Computed values

| crystal | symmetry | system | functional | remark | isotropic component of the ¹⁷⁷Hf hyperfine tensor [MHz] | dipolar ¹⁷⁷Hf hyperfine coupling constant T (A∥ = a<sub>iso</sub> + 2T) [MHz] |
|---|---|---|---|---|---|---|
| hafnium(IV) oxide | No. 29 | Ti at the Hf position complexed with a H interstitial, charge -2, spin 1/2, about C1 symmetry, nucleus: Hf with 7 O at 2.02 to 2.30 Å, 3.72 Å from the atom with the most spin | HSE06 hybrid DFT | hardly checked against measurements for such a metal; the electron may be partly the host's own; the isotropic part lacks core polarization | 3.85 | 0.17 |
| HfZrO4 | Pc | Al on Zr's site next to F on O's site, polar orthorhombic phase, Hf and Zr in alternate (001) planes, charge -1, spin 1/2, on the O site with 1 Hf and 2 Zr at a mean 2.11 Å, about C1 symmetry, nucleus: Hf with 7 O at 2.05 to 2.28 Å, 3.29 Å from the atom with the most spin | r²SCAN on HSE06 geometries | hardly checked against measurements for such a metal; the isotropic part lacks core polarization | -15.1 | 3.48 |